Q: What does LAK give for Cu₂Cs₃I (P4/mmm) (remark: doubtful: it includes the strain energy of another functional's geometry)?
A: The heat of formation is -0.41 eV atom⁻¹.

Q: What does PBEsol give for ordered ZnS₀.₂₅Se₀.₂₅Te₀.₅ (I4̄)?
A: The volume is 24.0 Å³ per atom.

Q: What does PET-OMAD-S (machine-learned potential) give for Mg₄Cd₂S₂Te₃Se (Cm)?
A: The Debye temperature from elastic constants is 198.7 K.

Q: What does PET-MAD-S 1.6 (machine-learned potential) give for MgCuAgSnTe4 (P222) (1 + 1 superlattice)?
A: The bulk modulus B is 42 GPa.